| Crystal | Case | Method | Remark | A_iso(⁸⁹Y) [MHz] | ⁸⁹Y dipolar hyperfine coupling constant T (A∥ = A_iso + 2T) [MHz] |
|---|---|---|---|---|---|
| bixbyite yttrium(III) oxide | complex formed by a calcium-on-yttrium substitution and a fluorine-on-oxygen substitution (Ca_Y–F_O), charge -1, spin 1/2, on the Y site with 6 O at a mean 2.28 Å, about C1 symmetry, nucleus: Y with 5 O at 2.23 to 2.35 Å and 1 F at 2.34 Å, with the most spin | DD-PBE0 on HSE06 geometries | hardly checked against measurements for such a metal; the orbital term is left out, and may be large; the isotropic part lacks core polarization | -35.9 | -3.47 |